Calculated properties

According to DFT-r2SCAN, Sr₃Ga₃Al₂ [Pnma] has a Ga 4s electron count per atom (filled states) of 1.3, a band center ε_4s − EF of occupied Ga states of -6.01 eV, a Ga 4p electron count per atom (filled states) of 2.7, a band center ε_4p − EF of occupied Ga states of -1.77 eV, an Al 3p electron count per atom (filled states) of 2.4 and a band center ε_3p − EF of occupied Al states of -2.74 eV.

At the DFT-r2SCAN level, La₃Au₈Al₃ [C2/m] shows a La 5d electron count per atom (filled states) of 2.2, a band center ε_5d − EF of occupied La states of -2.92 eV, a La 4f electron count per atom (filled states) of 0.2, a band center ε_4f − EF of occupied La states of -2.48 eV, an Au 5d electron count per atom (filled states) of 9.6 and a band center ε_5d − EF of occupied Au states of -5.03 eV.